DFT results

Q: What does GGA-PBE give for Pb6SeSTe4 in Cmmm (remark: doubtful: it includes the strain energy of another functional's geometry)?
A: The mixing enthalpy with respect to I4/mmm Pb3SeTe2 and I4/mmm Pb3STe2 is 0.592 meV/atom.